Computed values

Task: estimate the MS1 result for Ca_Ba (8-fold site) in rhombohedral Ba6 Ni5 O15 [R32] (site fraction 1/6).
Answer: computed maximum gap around the Fermi energy 0.941 eV and computed HOMO-LUMO gap 0.941 eV